First-principles data

* TaSnSe2 (P-6m2), (11-20) surface, 10.2 Å film: r2SCAN computed energy gap 0.00 eV
* FeCoSi (Pnma), (010) surface, 5.6 Å film: vdW-DF2 average DOS within approximately ±0.2 eV of the Fermi level 0.932 states/eV per atom, DOS spin polarization near EF -32.03 %, largest on-site spin moment 2.247 μ_B
* alpha-FeSi2, Be replacing Si (Be_Si), site fraction 1/16: HSE06 average DOS within approximately ±0.4 eV of the Fermi level 0.129 states/eV per atom
* monoclinic HgZn3Ge2Te8 (C2, no. 5): PBEsol mixing energy relative to Hg2GeTe4 and Zn2GeTe4 in the I-4 structure 0.771 meV atom⁻¹
* cubic RuCaBa2O6 (Fm-3m, no. 225), (110) slab, 5.9 Å thick film: PBEsol (remark: not the ground state) ionisation energy 3.72 eV
* MgScNi4 (F-43m), Co substituting for Ni, 1 in 16: r2SCAN+rVV10 average DOS within approximately ±0.4 eV of the Fermi level 0.747 states/eV per atom, DOS spin polarization near EF -21.39 %, net spin magnetic moment per cell 3.562 μ_B, largest on-site spin moment 1.720 μ_B
* Rh2Si (Pnma), (100) surface, 10.7 Å film: r2SCAN workfunction 4.43 eV
* W4Mn (I4/m), (100) surface, 3.4 Å film: r2SCAN workfunction 4.00 eV
* monoclinic Al5InSb6 (Pm, no. 6), Zn replacing Al (Zn_Al) (site 3 of 5), site fraction 1/10: PBEsol a-axis lattice constant 7.584 angstrom, b-axis lattice constant 4.380 angstrom, unit-cell parameter c 10.81 angstrom, mean dopant–neighbour distance over the 4 closest atoms 2.626 angstrom, relative change in volume per atom -0.695 %
* tetragonal CuNiCo (P4/nmm, no. 129), (100) slab, 6.2 Å thick film: LDA workfunction 4.44 eV
* cubic ZnRhRuV (F-43m, no. 216), Mo replacing vanadium (Mo_V), site fraction 1/8: LDA average DOS within approximately ±0.4 eV of the Fermi level 0.687 states/eV per atom
* Sr2MgRhO6 (I4/m), neutral O vacancy (4-fold site), 30-atom cell: vdW-DF2 (remark: not the ground state; doubtful: a missing or small moment may come from starting with too little spin, or none) net spin magnetic moment per cell 0.670 μ_B, largest on-site spin moment 0.243 μ_B
* monoclinic Sn4CuAu2Co (P2/m, no. 10), Pt replacing Cu (Pt_Cu), site fraction 1/4: HSE06 average DOS within approximately ±0.4 eV of the Fermi level 0.344 states/eV per atom
* orthorhombic Pt2Mo (Immm, no. 71), (100) slab, 8.2 Å thick film: r2SCAN average distance from each atom to its closest neighbor 2.602 angstrom, z_max − z_min of the slab's atomic positions 6.806 angstrom, closest atom–atom distance 2.439 angstrom
* Mg4Au6InHg (P2/m): HSE06 cell volume per atom 18.3 Å^3/atom
* rhombohedral TeSe2 (R-3m, no. 166), free-standing 2D crystal, number of layers: 2: HSE06+D3 (remark: doubtful: the reference from which the result counts may be unsound) ionisation energy 5.79 eV